Task: estimate the DFT-LDA result for AgKPRb (space group P2_1/m, monoclinic) (remark: doubtful).
Answer: hole mass (harmonic mean over directions) 1.774 m_e

Task: estimate the DFT (PBEsol) result for BaSr3O8 (space group Immm).
Answer: hole mass (harmonic mean over directions) 2.458 m_e and highest zone-centre vibration of the computed cell 934.5 cm⁻¹

Task: estimate the r2SCAN meta-GGA result for Br5ClMgPb2 (space group Cm, monoclinic).
Answer: hole mass (harmonic mean over directions) 1.142 m_e

Q: What does N12 give for AgAsBaO4 (space group Cmcm, orthorhombic)?
A: The hole mass (harmonic mean over directions) is 1.710 m_e.

Task: estimate the DFT-LDA result for Cd2HgS2Se (space group P1, triclinic).
Answer: hole mass (harmonic mean over directions) 0.559 m_e

Task: estimate the r2SCAN meta-GGA result for CdNa2S3SeSn (space group Cm, monoclinic) (remark: doubtful).
Answer: hole mass (harmonic mean over directions) 1.557 m_e

Task: estimate the r2SCAN meta-GGA result for Cl5CsMgRb2 (space group Immm, orthorhombic) (remark: doubtful).
Answer: hole mass (harmonic mean over directions) 3.418 m_e

Q: What does r2SCAN meta-GGA give for As2CaK2Mg (space group P-4m2, tetragonal) (remark: doubtful)?
A: The hole mass (harmonic mean over directions) is 1.883 m_e.

Q: What does r2SCAN+SOC give for AgSeTeY (space group R-3m, rhombohedral)?
A: The hole mass (harmonic mean over directions) is 0.438 m_e.

Q: What does HSE06 hybrid DFT give for CsRb2LaI6 (space group R3) (remark: doubtful)?
A: The hole mass (harmonic mean over directions) is 6.351 m_e.

Task: estimate the HSEsol+SOC result for KO3Ti (space group C2/m, monoclinic) (remark: doubtful).
Answer: hole mass (harmonic mean over directions) 2.996 m_e

Q: What does HSE12s give for AgCuGeHgS4 (space group I-4, tetragonal)?
A: The hole mass (harmonic mean over directions) is 0.389 m_e.

Task: estimate the DFT (PBEsol) result for ordered Hg0.5Zn0.5S0.5Te0.5 (space group I2_12_12_1, orthorhombic) (remark: doubtful: the gap is so narrow that the bands may be inverted).
Answer: hole mass (harmonic mean over directions) 0.083 m_e

Task: estimate the DFT-LDA result for ordered Sn0.25Ge0.5Si0.25O2 (space group Immm, orthorhombic).
Answer: hole mass (harmonic mean over directions) 1.296 m_e

Task: estimate the DFT (PBEsol) result for ordered Cd0.25Zn0.75O (space group Amm2, orthorhombic) (remark: doubtful: the gap is so narrow that the bands may be inverted).
Answer: hole mass (harmonic mean over directions) 0.200 m_e

Q: What does r2SCAN+D4 give for BrCl2Cs4H (space group P2/m, monoclinic) (remark: doubtful)?
A: The hole mass (harmonic mean over directions) is 4.742 m_e.

Task: estimate the vdW-DF3-opt1 result for Cd2PbSe3SrTe (space group Pm, monoclinic).
Answer: hole mass (harmonic mean over directions) 0.468 m_e

Q: What does DFT (PBEsol) give for AlNbO6Sn2 (space group Pmm2, orthorhombic) (remark: doubtful: it relaxed to a cell whose proportions differ from the given one's by over 8%)?
A: The hole mass (harmonic mean over directions) is 0.429 m_e.

Task: estimate the DFT (PBEsol) result for BaLi2Se2SnTe2 (space group Fmm2, orthorhombic).
Answer: hole mass (harmonic mean over directions) 0.573 m_e, shear modulus (Hill average) 13.92 GPa, Young's modulus (Hill average) 35.77 GPa, Poisson's ratio (Hill average) 0.285 and longitudinal speed of sound in a polycrystal 3.075 km/s

Task: estimate the DFT (PBEsol) result for ordered Mg0.25Cd0.5Zn0.25Te (space group Pmm2, orthorhombic).
Answer: hole mass (harmonic mean over directions) 0.222 m_e, shear modulus (Hill average) 15.11 GPa, Young's modulus (Hill average) 40.45 GPa, Poisson's ratio (Hill average) 0.338, longitudinal speed of sound in a polycrystal 3.417 km/s and transverse speed of sound in a polycrystal 1.689 km/s

Task: estimate the HLE16 result for AuSeSrTe2Y (space group Cmcm, orthorhombic).
Answer: hole mass (harmonic mean over directions) 0.488 m_e

Task: estimate the MGGAC result for BeHg2Te5Zn2 (space group R3m, rhombohedral).
Answer: hole mass (harmonic mean over directions) 0.299 m_e

Q: What does DFT (PBEsol) give for Ca3SSe2 (space group Immm)?
A: The hole mass (harmonic mean over directions) is 0.436 m_e, the shear modulus (Hill average) is 36.95 GPa, the Young's modulus (Hill average) is 90.54 GPa, the Poisson's ratio (Hill average) is 0.225 and the longitudinal speed of sound in a polycrystal is 5.427 km/s.

Task: estimate the BEEF-vdW result for NiS4Sc2 (space group C2/m, monoclinic) (remark: not the ground state).
Answer: hole mass (harmonic mean over directions) 1.004 m_e and largest spin moment on one atom 1.275 μB

Q: What does optB88-vdW give for BaN6 (space group Fddd) (remark: doubtful)?
A: The hole mass (harmonic mean over directions) is 4.433 m_e.

Q: What does HSE06 hybrid DFT give for ordered LiMg0.5Hg0.5F3 (space group R3, rhombohedral) (remark: doubtful)?
A: The hole mass (harmonic mean over directions) is 3.488 m_e.

Task: estimate the r2SCAN meta-GGA result for ordered AlAs0.25Sb0.75 (space group I-42m, tetragonal).
Answer: hole mass (harmonic mean over directions) 0.215 m_e and highest zone-centre vibration of the computed cell 354.4 cm⁻¹

Task: estimate the r2SCAN+D3(BJ) result for Lu4O9Sr3 (space group R3, rhombohedral).
Answer: hole mass (harmonic mean over directions) 1.308 m_e and highest zone-centre vibration of the computed cell 682.1 cm⁻¹

Q: What does DFT (PBEsol) give for Cs4Na4Po3Te (space group I4mm)?
A: The hole mass (harmonic mean over directions) is 0.758 m_e, the shear modulus (Hill average) is 7.13 GPa, the Young's modulus (Hill average) is 18.47 GPa, the highest zone-centre vibration of the computed cell is 171.3 cm⁻¹, the energy of mixing from CsNaPo and CsNaTe in the P4/nmm structure is 1.091 meV/atom and the Poisson's ratio (Hill average) is 0.295.

Task: estimate the r2SCAN+D3(BJ)-ATM result for F5K2Sc (space group P4/mmm, tetragonal) (remark: doubtful).
Answer: hole mass (harmonic mean over directions) 4.103 m_e

Q: What does r2SCAN meta-GGA give for HfO6SnSr2 (space group C2/m, monoclinic)?
A: The hole mass (harmonic mean over directions) is 2.057 m_e.

Q: What does DFT-LDA give for Sc2InYN4 (space group P2/m)?
A: The hole mass (harmonic mean over directions) is 0.393 m_e.